First-principles data

ZnMg3O4 (Pmmm, no. 47), biaxially strained by +2.4% in the (001) plane by DFT-r2SCAN => lattice constant a 3.056 Å, lattice constant b 4.315 Å, cell length c 5.895 Å, crystal density 4.321 g/cc, ⟨d_NN⟩ 2.117 Å, minimum distance from Mg to its nearest neighbors 2.101 Å
In4P2NSb (Pmm2, no. 25) by DFT-HSE06 => volume 24.5 A^3/atom
SrBa2NP (P4/mmm, no. 123) by DFT-PBEsol (remark: without LO-TO splitting) => highest-frequency Γ mode without LO–TO splitting 176 cm^-1
chalcopyrite SnCdP2 by B1WC => calculated smallest valence-to-conduction band gap at the same k-point 1.135 eV [experiment: band gap 1.15 eV (chalcopyrite)]